Simulation summary

compound & symmetry & case & theory & remark & result \\
\hline
a-SiO₂ with a surface OH coverage of 4.1 per nm² & - & reaction O-[C6H15Si]* + Ru(EtCp)2 → O-Ru(EtCp)* + [C6H15Si]EtCp (Ru(EtCp)2 = bis(ethylcyclopentadienyl)ruthenium) at a full inhibitor layer of butyl(dimethylamino)dimethylsilane (bound by SiMe2(nBu)(NMe2) + H* → SiC6H15* + C2H7N; 2.1 per nm²), 1.45 nm² cell, gas at 10 Pa & transition-state theory on ωB97M-V//r2SCAN+rVV10 & not checked against measurements; from a constrained structure, not a true saddle; one patch of a glass that a learned potential made; the final products' energy is unknown; the slab has a lower form; with estimated vibrations & log10 of the net rate per site in s⁻¹ at 150 °C, for this reaction in the absence of competing ones -47.5; log10 of the net rate per site in s⁻¹ at 250 °C, for this reaction in the absence of competing ones -39.1; log10 of the net rate per site in s⁻¹ at 350 °C, for this reaction in the absence of competing ones -33.3 \\
monoclinic HfO2 & P21/c & interstitial Hf, net spin 1 μB at charge +1 and 0 μB at charge 0, in a metastable form at charge +1 & DD-r2SCAN & such values missed their lab check & PL FWHM (0 K, electron capture, initial charge +1) 0.42 eV \\
the Σ83 (735)[11-2] symmetric tilt grain boundary in rock-salt HfN & - & - & PBEsol & not checked against measurements & EGB 2.419 J m-2 \\
4H-SiC & P63mc & N on C's site next to a vacancy of Si, 4H polytype, charge -1, spin 1, on the hexagonal site of C and the quasi-cubic site of Si, about Cs symmetry, nucleus: Si with 4 C at 1.82 to 1.90 Å, 1.82 Å from the atom with the most spin, mean of 2 alike, the lower in isotropic coupling's size of 2 such & r2SCAN on HSE06 geometries & the isotropic part lacks core polarization & isotropic hyperfine interaction with the ²⁹Si nucleus 13.4 MHz; ²⁹Si anisotropic hyperfine parameter b (with A∥ = a + 2b) 0.10 MHz \\
P at the Ir/TiN coincidence phase boundary with (111) planes facing each other and N-terminated TiN & - & one solute atom per 1.02 nm², matched at 16:13 surface cells, rotated by 13.9°, TiN strained by 0.8% and 0.8% & RPBE & the same calculation in r2SCAN missed its lab check; an idealized interface, with no sites tried inside the TiN & solute-induced change in the work of separation per solute atom in the Rice-Wang model, solute on the TiN side after fracture (negative = embrittling) -0.04 eV \\
enol Hacac on the unpassivated palladium (111) surface & - & coverage 0.95 per nm², intact & r2SCAN+rVV10 & - & total Bader charge summed over the adsorbate atoms, net of nuclear charge -0.18 e; Δφ upon adsorption -0.88 eV \\
isolated neutral F–Os atom pair & - & lowest electronic state found, spin-unrestricted & scalar-relativistic r2SCAN & - & net unpaired electron count at an internuclear distance of 0.2 Å 1; net unpaired electron count at an internuclear distance of 0.25 Å 1; net unpaired electron count at an internuclear distance of 0.3 Å 3; net unpaired electron count at an internuclear distance of 0.35 Å 3; net unpaired electron count at an internuclear distance of 0.4 Å 3; net unpaired electron count at an internuclear distance of 0.45 Å 3 \\
beta-Si₃N₄ & - & Tiᵢ defect & HSE06 & a lower state may be missing; this method missed its lab check on levels & E_ZPL (electron capture, initial charge +2) 2.98 eV; relaxation energy for electron capture in charge state +2 0.51 eV; mean phonon energy ħω for electron capture at q = +2 93 meV; lower limit of the Huang-Rhys parameter for electron capture at q = +2 5.5; classical NMP barrier (e⁻ capture, initial charge state +2) 2.95 eV; luminescence band maximum for radiative capture of an electron by the defect with charge +2 2.46 eV \\
initially bare bixbyite Y2O3(111), after adsorbing 4.6 HF per nm² & - & removal of one surface atom as H2O(g), 1.94 nm² cell & RPBE//r2SCAN+rVV10 & not checked against measurements; a rebuilt layer, which a real surface needn't reach; an upper bound & ΔE_removal at the most favorable site found, with any ligands drawn from the surface 1.14 eV \\
Lu₃TlC (lutetium thallium carbide) & No. 221 & r2SCAN structure & LAK + Boltzmann transport with a constant relaxation time & the same calculation in r2SCAN missed its lab check on Hall coefficients for a constant mean free path; its Fermi surface is small, so slight doping could change this greatly & normal Hall coefficient at 295 K (low field, negative for n-type conduction) -104 ×10⁻¹⁰ m³/C \\
pristine AlN(101̄0) & - & etch step CH3F(g) → CH3 (on 1 N) + F (on 1 Al) (CH3F breaking its C-F bond), 0.93 nm² cell & r2SCAN+rVV10 & - & HOMO level of the slab before the etch step (E_vac = 0) -5.85 eV; lowest unoccupied orbital energy of the initial slab on the absolute vacuum scale -2.73 eV; out-of-plane dipole change per cell at the transition state (relative to the surface before reaction, positive outwards) 0.31 e Å \\
carbon-doped oxide (SiCOH) with two CH3 for every three Si (amorphous Si₂₇C₁₈O₄₅H₅₄ model) & - & one HF molecule, at one cell's bottleneck, centred 1.93 Å from the nearest atom of the undisturbed glass, closest contact H to H 2.10 Å, at the transition state & r2SCAN+rVV10 & the glass is a bond-switching model; the gas only turns or shifts at the saddle & highest harmonic frequency of the guest (host atoms fixed) 3970 cm-1; rigid-host harmonic frequency ω of guest mode 2 (in descending order of frequency) 230 cm-1; 3rd highest harmonic vibrational wavenumber of the guest in the rigid glass 110 cm-1; 4th highest harmonic frequency from the guest-only partial Hessian 100 cm-1; 5th highest harmonic frequency from the guest-only partial Hessian 60 cm-1 \\
TiCl₄/F-covered GaN(0001), 3 F per 4 top Ga & - & coverage 0.95 per nm², intact & r2SCAN+rVV10 & partly dissociated, with a bond stretched by over 18%; the slab has an unscreened polarization field; a bond of the surface opens & total Bader charge summed over the adsorbate atoms, net of nuclear charge 0.30 e; VL shift upon adsorption 0.06 eV \\
InGaZnO₄ (indium gallium zinc oxide) & No. 10 & V_In-V_O associate, Ga and Zn ordered in rows, charge 0, spin 1/2, on the In site with 6 O at a mean 2.19 Å and the O site with 3 In and 1 Zn at a mean 2.12 Å, about Cs symmetry, nucleus: Ga with 5 O at 1.87 to 2.16 Å, 3.71 Å from the atom with the most spin, mean of 2 alike & DD-PBE0 on HSE06 geometries & - & ⁶⁹Ga quadrupole coupling constant 9.31 MHz; Voronoi atomic spin population ρ -0.001 electrons \\
interstitial F at the coincidence interface of NiAl(110) with bcc Ta(110) & - & most stable interstitial site, one solute atom per 0.70 nm², matched at 2:3 surface cells, rotated by 0°, Ta strained by 0.1% and 0.1% & r²SCAN & not checked against measurements; an idealized interface, with no sites tried inside the Ta & solute segregation energy from a bulk interstitial position in NiAl (negative for binding) -2.55 eV \\
gas-phase reaction WF6 + cyclo[NHSiH2NHSiH2] → W(NHSiH2NHSiH2F)F5 & - & second reactant: a molecular model of a silazane ring of two Si; surface modeled: silicon nitride & transition-state theory with Eckart tunneling on PW6B95-D3(BJ)//ωB97X-D3(BJ) & not checked against measurements; a structure keeps a stray imaginary mode; overstated, as the saddle lies below the reactants & log10 k at 100 °C (high-pressure limit, k in cm³ molecule⁻¹ s⁻¹) -14.8; log10 k at 200 °C (high-pressure limit, k in cm³ molecule⁻¹ s⁻¹) -14.9; log10 k at 300 °C (high-pressure limit, k in cm³ molecule⁻¹ s⁻¹) -14.9; log10 k at 400 °C (high-pressure limit, k in cm³ molecule⁻¹ s⁻¹) -15.0 \\
the reaction CH3C(CH2)(CH3)N* → CH3C(CH2)CH3* + N* on Si-terminated Mo3Si(110) & - & - & harmonic transition-state theory on optB88-vdW//rev-vdW-DF2 & the same calculation in rev-vdW-DF2 missed its lab check on barriers & 200 °C forward rate constant, log10(k/s⁻¹) 3.6; 300 °C forward rate constant, log10(k/s⁻¹) 5.5; 400 °C forward rate constant, log10(k/s⁻¹) 6.8; 300 °C reverse rate constant per site at unit coverages, log10(k/s⁻¹) 10.9 \\
gaseous bis(trimethylsilyl)tellurium (Te(SiMe3)2) & - & Si atom (bonded to 3 C and Te; one of 2 alike), isolated molecule & r2SCAN ΔSCF on r2SCAN+rVV10 geometries & its lab check passed, but lacked some of these elements & EB(Si 2p3/2) (E_vac = 0, calibrated to one experimental line) 105.90 eV; EB(Si 2p3/2) − EB(Si 2p3/2 of Si bonded to 4 H in gas-phase SiH₄) -1.20 eV; initial-state contribution to the silicon 2p3/2 chemical shift from silicon with 4 bonded hydrogen neighbours in SiH₄ vapour -0.02 eV; final-state component ΔE_final of the Si 2p3/2 shift from Si bonded to 4 H in SiH₄ gas -1.18 eV \\
B2 PdAl & No. 221 & - & PBEsol & not checked against measurements & λep 0.444; transport electron-phonon coupling constant λtr 0.533; ω_log 13.4 meV \\
clean (0001) facet of Ru & - & trichloro(propyl)silane adsorbed, 1.01 nm² cell & r2SCAN+rVV10 & - & shortest distance from the molecule's Cl to the surface's Ru 2.60 Å; Q_Bader(adsorbate) -0.05 e \\
aqueous-phase Ge–Ge cleavage reaction of GeH₂(GeH₃)-GeH₃ (a cluster model for Ge) with H₃PO₄ & - & 3 further explicit waters, etchant at 1 mol/L, an alternative to the lowest path found, direct path with no adduct & ωB97M-V/C-PCM//B3LYP-D4 & this method missed its lab check; ωB97M-V's barriers for Ge and SiGe are far above those from measured etch rates & largest free energy barrier at 25 °C measured from the reactants or any preceding minimum 181.5 kJ/mol \\
Σ19 (331)[1-10] symmetric tilt grain boundary in fluorite CoSi2 & - & - & r²SCAN & - & min. Co-Co interatomic distance, d_min 2.71 Å; shortest Co-Si contact 2.22 Å; min. Si-Si interatomic distance, d_min 2.33 Å \\
bond-breaking step HCOOH* → CHOH* + O* on fluorine-precovered iridium (111), 11.6 F nm⁻² & - & 1.03 nm² cell & rev-vdW-DF2 & not checked against measurements & ΔEr (each adsorbed species calculated separately) 0.36 eV \\
gas-phase dissociative ionization e⁻ + allyl → CH2CHCH⁺ (rearranged) + H + 2 e⁻ & - & parent molecule: allyl radical & B2GP-PLYP-D3(BJ)//ωB97X-D3(BJ) & not checked against measurements & thermochemical threshold at 0 K 11.88 eV \\
the reaction CNH* → NH* + C* on Si-terminated NiSi2(111) & - & - & harmonic transition-state theory on rev-vdW-DF2 & this method missed its lab check on barriers; the surface itself rearranges; a lower minimum than the products' lies just after the saddle & 300 °C reverse rate constant per site at unit coverages, log10(k/s⁻¹) 6.4 \\
Si(NHSiH₃)(NH₂)₂-NH₂ + H₃PO₄ reaction in water (Si–N bond breaking, silicon nitride cluster model) & - & 3 further explicit waters, etchant at 1 mol/L, associative path & ωB97M-V/C-PCM//B3LYP-D4 & this method missed its lab check & ΔG(separated reactants → reactant complex) at 25 °C -7.2 kJ/mol; ΔG‡(TS1) vs. separated reactants (Si–O formation, 25 °C) 20.0 kJ/mol; free energy of intermediate 1 (adduct) at 25 °C with respect to the separated reactants 2.3 kJ/mol; Gibbs energy ΔG of the 2nd intermediate (addition complex) relative to the infinitely separated reactants at 25 °C -51.9 kJ/mol; Gibbs free energy change at 25 °C from the isolated reactants to the third transition state (transfer of hydrogen) -29.2 kJ/mol; relative free energy ΔG of the adduct INT3 at 25 °C with the separated reactants as reference -30.3 kJ/mol \\
H impurity at an interstitial site in the Σ75 asymmetric GB of fcc Cu, θ = 52.2°, (3 4̄ 0)/(2 1̄1 10) & - & site ranked 48 of 151 from the most stable by a learned potential, 1.04 solute atoms per nm² & PBEsol + Landauer transport & the same calculation in r2SCAN missed its lab check on pure metals' clean boundaries & added area-specific resistance vs. the undoped boundary 0.022 fΩ m²; ASR (area-specific resistance) 0.217 fΩ m²; R̄ 20.2 %; Landauer conductance per unit area 0.9324 ×10¹⁵ S/m² \\
hydroxylated (0001) surface of wurtzite ZnO with 5.6 bridging OH groups per nm² & - & surface O atom (bonded to H and 3 Zn; level with the adsorbate-free surface's top heavy atom) beside the adsorbed product of the step OH* + aniline → NHPh* + H2O, coverage 0.92 per nm² & HSE06 ΔSCF on r2SCAN+rVV10 geometries & the slab has an unscreened polarization field; the slab's own field lowers the top's lines by roughly 0.2 eV against the substrate's; the product may have lower forms & O 1s XPS peak position on a binding-energy scale zeroed at the adsorbate-free surface's vacuum level and calibrated with one measured line 534.17 eV; EB(O 1s) − EB(substrate O 1s) 1.05 eV \\
rock-salt AlN co-doped with 12.5 at.% Zn and 12.5 at.% Ti (cation basis) & - & stress-free, one quasi-random Al36Zn6Ti6N48 cell & r2SCAN+rVV10 & - & effective coordination number of Al 5.9; average length of bonds to Al 2.032 Å; effective coordination number of Ti 5.8; average length of bonds to Ti 2.051 Å; effective coordination number of Zn 5.9; average length of bonds to Zn 2.130 Å \\
gas-phase dissociative ionization e⁻ + GaMe2(OSiMe3) → GaMe(OSiMe3) + CH3⁺ + 2 e⁻ & - & - & PBE0-D3(BJ)//ωB97X-D3(BJ) & not checked against measurements & thermochemical threshold at 0 K 13.07 eV \\
hydroxylated β-Ga2O3(010), with 5.8 terminal OH and 5.8 bridging OH per nm² & - & reaction O-H* + O-GaMe2* → (O)2GaMe* + CH4 (later ligand exchange; following O-H* + GaMe3 → O-GaMe2* + CH4; the grafted Ga is bonded to one O and one OH of the surface), 1.37 nm² cell & transition-state theory on HSE06-D3(BJ)//r2SCAN+rVV10 & r2SCAN+rVV10 missed its lab check on barriers & log10(k/s⁻¹) at 100 °C 3.9; log10(k/s⁻¹) at 200 °C 6.0; log10(k/s⁻¹) at 300 °C 7.3; log10(k/s⁻¹) at 400 °C 8.3 \\
HfO₂:Ba (Pca2₁, 3.12% cation-site substitution, 1.56% of O sites vacant for charge balance) & - & (111) film at 0% biaxial strain, one quasi-random Hf31BaO63 cell, uniform polarization reversal with the polar and spacer layers swapping roles & r²SCAN & not checked against measurements & energy of the switched state referenced to the as-built state, dopants staying on the same sites 28.3 meV per formula unit; half of the polarisation reversal 2P_s along the c-axis 47.4 μC/cm² \\